First-principles data

We ran r2SCAN on MnNiCu2 (I-4m2) and found that its magnitude of the Ni quadrupole coupling constant is 3.16 MHz and its highest NQR transition frequency for Ni is 1.58 MHz. When Zr2GaC (R-3m) is calculated with r2SCAN, the magnitude of the Ga quadrupole coupling constant is 72.7 MHz, the highest NQR transition frequency for Ga is 36.3 MHz and the Vzz(C) is 0.00 ×10²¹ V/m².